r2SCAN predicts that tetragonal BaYRe4P4 (P4/mmm) (at 3 GPa) has an average DOS within approximately ±0.2 eV of the Fermi level of 0.496 states/eV per atom, a Hill shear modulus of 56.22 GPa, a polycrystalline Young's modulus (Hill) of 147.5 GPa, an elastic stiffness c11 of 295.1 GPa, an elastic stiffness c12 of 72.86 GPa and an elastic stiffness c13 of 83.10 GPa.